Simulation summary

## InGaZnO$_4$ (amorphous), Ga atom (bonded to 4 O; 2.97 Å from the defect) at an O vacancy (charge +2; the missing O was bonded to 2 In and 1 Ga; nearest metals Ga at 2.4 Å, In at 2.5 Å, In at 2.5 Å, Ga at 3.0 Å and Zn at 3.1 Å)
r2SCAN results
remark: not checked against measurements; a learned potential made the glass; without the cell's charged background, about 0.2 eV higher per unit of positive charge; with the core hole its sign may differ
initial-state Ga 1s core-level binding energy shift relative to the Ga average in the defect-free film: 0.03 eV
Ga 1s binding energy shift without final-state effects, relative to the same atom in the absence of the defect: 0.24 eV

## In-Ga-Zn oxide (amorphous, 3:1:2 metal atomic ratio), Ga atom (bonded to 4 O; 3.10 Å from the defect) at interstitial H (charge -1; as H on metal; nearest metals In at 1.8 Å, In at 2.1 Å, Zn at 2.6 Å, Ga at 3.1 Å and In at 3.2 Å)
r2SCAN results
remark: not checked against measurements; a learned potential made the glass; usually not the lowest form at this charge; without the cell's charged background, about 0.2 eV higher per unit of positive charge; with the core hole its sign may differ
initial-state Ga 1s core-level binding energy shift relative to the Ga average in the defect-free film: -0.13 eV
Ga 1s binding energy shift without final-state effects, relative to the same atom in the absence of the defect: -0.15 eV